Calculated properties

When Li<sub>4</sub>In<sub>2</sub>O<sub>5</sub> in Cmmm, No. 65 is calculated with DFT (r2SCAN), the mean atomic volume is 11 Å³ per atom. We ran DFT (PBE) on LuMgIn in P-62m and found that its ΔH<sub>f</sub> is -0.3 eV atom⁻¹. We ran VASP (PBEsol) on GaAs grown at 900 °C (anion share 0.5) with Be at a doping level of 10^20.18 cm⁻³ and found that its log10 of the p-type carrier density in 1/cm³ is 20.18, its acceptor level E<sub>A</sub> is 0.0202 eV and its solute supersaturation Δμ is -0.378 eV. We ran DFT (r2SCAN) on pyrochlore lanthanum dititanate and found that its theoretical E<sub>g</sub> is 3.3 eV. Experimentally, La2Ti2O7 (P21) has an optical gap of 4.0 eV. We ran hybrid DFT (HSE06) on spinel CdAl2S4 in Fd-3m and found that its theoretical minimum direct band gap is 3.54 eV. In experiments on CdAl2S4 (tetragonal, I-4), the band gap is 4.2 eV (approximate). When WS2, doped with 10^20.4 cm⁻³ Ta, grown at 1100 °C with anion share 0.3 and 10^−3.5 bar of hydrogen, annealed at 425 °C is calculated with VASP (PBEsol) (remark: hydrogen from H2 or its compound with the anion, whichever gives it the lower chemical potential; an upper limit), the log10 of the compensating charge concentration in cm⁻³ is 12. When GaSb grown at 520 °C (anion share 0.5) with Cd at a doping level of 10^18.93 cm⁻³ is calculated with HSE (33% exact exchange) defect energies in mass action, the log10 of the p-type carrier density in 1/cm³ is 18.93 and the solute supersaturation Δμ is -0.294 eV. When PrGaSi in I4<sub>1</sub>md, No. 109 is calculated with DFT (r2SCAN), the volumetric mass density is 6.14 g/cm^3, the signed distance to the hull of all other phases (positive above) is -15 meV per atom and the DOS at E<sub>F</sub> is 0.15 per eV per atom. When the AcIrGe(001) surface in P4/nmm, No. 129 is calculated with r2SCAN+rVV10, the electron work function is 2.7 eV. When Li<sub>2</sub>CaO<sub>2</sub> in P-3m1, No. 164 is calculated with DFT (r2SCAN), the mean atomic volume is 10 Å³ per atom. When CaMg<sub>2</sub>Al<sub>6</sub>O<sub>12</sub> in P-6, No. 174 is calculated with DFT (r2SCAN), the net magnetic moment μ is 0.0 μB/atom. When digallium tetrachloride (GaCl<sub>2</sub>) in Pnna, No. 52 is calculated with hybrid DFT (HSE06), the theoretical minimum direct band gap is 4.85 eV.